Computed values

Crystal; Symmetry; Theory; Formation energy [eV atom⁻¹]
Ca2PbBr6; C2/m, no. 12; HSE06+D3(BJ); -2.02